monoclinic Pt5Pd2Zn (C2/m, monoclinic), neutral palladium vacancy defect, relative to the pure elements, supercell of 32 atoms
functional: DFT-HSE06
remark: doubtful: it includes the strain energy of another functional's geometry
ΔEf: 1.51 eV

hexagonal CdSe, tin on the selenium site, substituted fraction x = 1/18
functional: DFT-PBEsol
substitutional energy: 3.27 eV

cubic Rh6Al2B(111) surface (Fm-3m, cubic), slab thickness = 18.0 Å
functional: optB88-vdW
density of states within about 0.2 eV of the Fermi energy: 0.718 states/eV per atom

monoclinic Ti3Si5Ge (C2, monoclinic)
functional: DFT-r2SCAN
density of states within about 0.4 eV of the Fermi energy: 0.389 states/eV per atom
E_mix (ref. TiSi2 and TiGe2, both P6222): 12.41 meV/atom

CaPtH4 (Immm), (100) surface, 7.7 Å film
functional: HISS+SOC
ionization potential (IP): 6.23 eV

Ga4BAs4Sb (R3m)
functional: DFT-PBEsol
volume per atom: 21.9 Å³ per atom

α-Sn, substitutional tellurium atom, substituted fraction x = 1/32
functional: DFT (LDA)
remark: doubtful
density of states within about 0.4 eV of the Fermi energy: 0.225 states/eV per atom

Fe2P2O7 (C2/m)
functional: DFT-r2SCAN
cell length a: 6.513 angstrom
b: 8.044 angstrom
lattice parameter c: 4.680 angstrom
density ρ: 3.946 g/cc
average nearest-neighbor distance: 1.619 angstrom
β (conventional cell): 101.3 deg

orthorhombic Au4In5Sn3 (Fmm2, orthorhombic)
functional: SOGGA
density of states within about 0.4 eV of the Fermi energy: 0.338 states/eV per atom

monoclinic Mg2ZnTe3(010) surface (Cc, monoclinic), slab thickness = 20.1 Å
functional: TPSS
ionization potential (IP): 5.70 eV

tetragonal Ag8Ga(110) surface (I4/mmm, tetragonal), slab thickness = 12.1 Å
functional: rev-vdW-DF2
theoretical E_gap: 0.00 eV

orthorhombic Zn6SSe5 (Pmm2, orthorhombic), iron on the zinc site (site 3 of 4), substituted fraction x = 1/24
functional: MACE-MPA-0 (machine-learned potential)
substitutional energy: 1.61 eV

hexagonal CaMgAl (P-62m, hexagonal), cadmium on the aluminum site (next to 6 Ca and 3 Mg), substituted fraction x = 1/9
functional: DFT-HSE06
density of states within about 0.4 eV of the Fermi energy: 0.528 states/eV per atom

Fe2CoNi4 (I4/mmm)
functional: vdW-DF-cx
density of states within about 0.4 eV of the Fermi energy: 1.371 states/eV per atom
spin polarization P close to the Fermi level: -35.21 %
largest atomic spin magnetic moment: 2.391 Bohr magnetons

rhombohedral Hf2PtNiSi2 (R3m, rhombohedral)
functional: DFT (LDA)
volume per atom: 16.7 Å³ per atom

ordered Mg0.25Zn0.75O, (100)-oriented slab, ≈11 Å thick, Zn → Sn substitution at the outermost Zn sites
functional: DFT-PBEsol
ionization potential (IP): 4.61 eV